Computed values

We ran ωB97M-V//ωB97X-D3(BJ) on the gas-phase dissociative electron attachment e⁻ + i-C3F7OCH3 → CH3OCFCF3 + CF3⁻ (parent molecule: heptafluoroisopropyl methyl ether) (remark: not checked against measurements) and found that its thermochemical threshold at 0 K is 1.99 eV.